Calculated properties

Q: What does r2SCAN+rVV10 give for Si dangling-bond defect of the Si_2O≡Si type near the interface of HfSiO$_4$ on Si(001) (0.6 Å into the Si from interface 2, the lower (001) face of Si against HfSiO4, total charge 0, reaction: Si-H + HF → Si-F + H2) (remark: one path at one site in one model; an end point may not be fully relaxed; not checked against measurements)?
A: The energy of the initial state relative to the neutral passivated site alone and HF in the gas is -0.47 eV, the energy of the final state relative to the neutral passivated site alone and HF in the gas is -1.25 eV and the reaction energy from separated reactants to separated products is -1.31 eV.